Calculations on Fe4Al3Si (P4/mmm) with DFT (PBEsol) yield a volume of 11 Å³/atom.

With DFT (r2SCAN), we obtain for SnPr2Si2Se8 (Cc, monoclinic) a volume of 28 Å³/atom.

With hybrid DFT (HSE06), we obtain for CaW2O6 (Pnma) a volume of 13 Å³/atom.

Calculations on V3CaO5 (Cmcm, orthorhombic) with hybrid DFT (HSE06) yield a volume of 10 Å³/atom.